First-principles data

GeSi<sub>2</sub> (space group Pmna), (001)-oriented surface, hydrogen-terminated film, 5.5 Å thick; sX-LDA; computed band gap 2.19 eV
Ir<sub>2</sub>ZnAl (space group P4/mmm); LDA; computed band gap 0.00 eV